According to PET-OMat-S (machine-learned potential), a neutral ruthenium vacancy (V_Ru) in Nb3MoRu2 in P4/mmm, no. 123 (24-atom supercell, referenced to the pure elements) has an energy of formation of 1.83 eV. At the r2SCAN meta-GGA level, the (10-10) face of kotulskite (PdTe) (slab thickness = 14.4 Å) shows an E_vac − EF of 4.93 eV. According to HSE06 hybrid DFT, a neutral Pd vacancy in CsKPdH4 in I-4m2 (56-atom cell) has a theoretical largest spacing between adjacent energy levels near the Fermi level of 2.853 eV and a theoretical HOMO-LUMO gap of 2.853 eV. At the r2SCAN meta-GGA level, the (110) BaSr2CrF8 surface in P-1, no. 2 (slab thickness = 10.6 Å) shows a highest spin moment of any atom of 3.268 μB.